First-principles data

With r2SCAN on r2SCAN+rVV10 geometries, we obtain for a Si atom (in C3H8Si; bonded to 3 C, and to O of the surface) of the adsorbed product of the step O-SiMe3* + H → O-SiMe2(CH2)* + H2 (earlier: SiMe3(NMe2) binds at O-H and loses NMe2 as HNMe2) on (101) face of alpha-cristobalite SiO2 carrying 4.9 hydroxyls per square nanometre as single silanols (coverage = 0.61/nm2) (remark: the product may have lower forms) a Bader charge of Si (ground state) of 2.92 e, a Bader charge of Si (with the core hole, counting its charge) of 2.28 e and an adsorbate's gain of Bader electrons with the core hole (which overstates the charge transfer) of 0.20.
With HSE, we obtain for an O atom (bonded to 3 Al at 1.74 to 1.91 Å; 1.7 Å into the amorphous Al2O3 from the interface) in a stack of Al2O3 on the In-terminated (001) face of InP (remark: one small model of the interface) an intrinsic-atomic-orbital (IAO) charge of O (ground state) of -0.92 e.
Calculations on SiF(CH3)3* on Mo(110) with r2SCAN+rVV10//rev-vdW-DF2 (remark: the same calculation in rev-vdW-DF2 missed its lab check) yield an adsorption energy (negative if bound) of -0.69 eV and a formation energy (against CH4(g), SiH4(g), HF(g) and H2(g)) of -1.42 eV.
With HSE06 on r2SCAN geometries, we obtain for an In atom (bonded to 5 O; 3.14 Å from the defect) at an O vacancy holding two H (charge +2; as one H on metal and a hydroxyl; the missing O was bonded to 3 In; nearest metals In at 1.9 Å, In at 2.1 Å, In at 2.3 Å, In at 3.1 Å and Ga at 3.3 Å) in amorphous mixed oxide of indium, gallium and zinc in the atomic proportions 2:1:1 (remark: such values missed their lab check, which had only other elements; a learned potential made the glass) a quadrupole coupling C_Q of ¹¹⁵In of -134 MHz.
With harmonic transition-state theory on RPBE//rev-vdW-DF2, we obtain for the loss of one H atom from adsorbed CH3C(CH2)C(CH3)CH2O to the Ru(10-15) surface, leaving CH3C(CH2)C(CH3)CHO* and H* a log10 of the forward rate constant in s⁻¹ (200 °C) of 5.7, a log10 of the forward rate constant in s⁻¹ (300 °C) of 7.0, a log10 of the forward rate constant in s⁻¹ (400 °C) of 8.0 and a log10 of the backward rate constant in s⁻¹ (300 °C, per site at unit coverages) of -0.4.
Calculations on the reaction [C6H6N]* + WCl5 → Cl* + [C6H6N]WCl4 at a full inhibitor layer of aniline (bound by aniline + OH* → C6H6N* + H2O; 4.5 per nm²), less one molecule per cell, on OH-terminated amorphous Al2O3 (7.2 OH nm⁻²) (10 Pa gas pressure, 1.11 nm² cell) with transition-state theory on rev-vdW-DF2//r2SCAN+rVV10 (remark: not checked against measurements; one patch of a glass that a learned potential made; the slab has a lower form; with estimated vibrations) yield a log10 of the net rate per site in s⁻¹, ignoring competing reactions (250 °C) of -3.5, a log10 of the net rate per site in s⁻¹, ignoring competing reactions (400 °C) of -3.2 and a log10 of the net rate per site in s⁻¹, ignoring competing reactions (550 °C) of -2.9.
Calculations on the reaction Ti(N(CH3)2)2NCl* → Ti(N(CH3)2)2Cl* + N* on N/Ti-terminated TiN(100) with harmonic transition-state theory on RPBE//rev-vdW-DF2 yield a log10 of the forward rate constant in s⁻¹ (200 °C) of -17.5, a log10 of the forward rate constant in s⁻¹ (300 °C) of -12.1, a log10 of the forward rate constant in s⁻¹ (400 °C) of -8.3 and a log10 of the backward rate constant in s⁻¹ (300 °C, per site at unit coverages) of 9.7.
With r2SCAN+rVV10, we obtain for a single Mo adatom on one layer of pseudomorphic Ta on W(110) (remark: not checked against measurements; the added element's arrangement is assumed) a hopping diffusion barrier in the easiest direction of 0.450 eV.